formula, space group, case, functional, remark, result
WSeTe, -, "neutral tungsten on the tellurium site (WTe) in a sheet, 36-site supercell", PBEsol, doubtful, calculated largest gap near E_F 0.770 eV
Cd2GeSiO6, R3, "neutral Cd-on-Ge antisite, 40-atom cell", r2SCAN, -, calculated largest gap near E_F 1.801 eV; calculated HOMO-LUMO gap 0.689 eV